Computed values

## ZrHfN2(11-20) surface (P-6m2), 6.2 Å film
PET-OMAD-S (machine-learned potential) results
surface energy: 2.5 J/m²

## Al4GaP5 (Cm), Si(P) (site 3 of 5), 1 in 15
PW91 results
remark: doubtful: it includes the strain energy of another functional's geometry
substitution energy: 2.5 eV

## paraelectric SbSI (Pnma), Ge substituting for Sb, 1 in 8
r2SCAN+D3(BJ) results
calculated widest gap near the Fermi level: 1.069 eV
calculated gap between filled and empty levels: 0.331 eV
expt.: undoped SbSI (paraelectric, Pnma): optical gap 1.95 eV (300 K, optical absorption edge)

## CdCl2 (P-4m2), In(Cd), 1 in 8
PBEsol+D3(BJ) results
remark: doubtful: it includes the strain energy of another functional's geometry
substitution energy: 0.9 eV